Simulation summary

| Crystal | Space group | System | Method | Remark | Classical (100) in-plane migration barrier (no ZPE) [eV] | Em in the (100) plane (incl. r2SCAN ZPE) [eV] |
|---|---|---|---|---|---|---|
| iridium monosilicide (IrSi) | Pnma, No. 62 | Iᵢ migration, stable configuration: substitutional I on the Si sublattice plus the ejected Si atom | RPBE on rescaled r²SCAN geometries | not checked against measurements; the lowest interstitial has a host atom off its site, which may take a high barrier to reach; the small cell strains the interstitial, raising its energy; the small cell strains the saddle, raising its energy; a lower path may have been missed; reaching this path from the most stable site may cost more | 2.52 | 2.51 |